Q: What does ωB97X-D3(BJ) give for gaseous Sb(NEtMe)2(OH)⁺ (doublet, cation of: bis(ethylmethylamido)(hydroxo)antimony)?
A: The Sb Hirshfeld charge is 0.64 e, the least positive Hirshfeld charge on one ethylmethylamido ligand is 0.05 e, the most positive Hirshfeld charge on one ethylmethylamido ligand is 0.43 e, the net Hirshfeld charge of the hydroxide ligand is -0.12 e, the Hirshfeld spin population on the Sb atom is 0.01 and the lowest Hirshfeld spin population on one ethylmethylamido ligand is 0.07.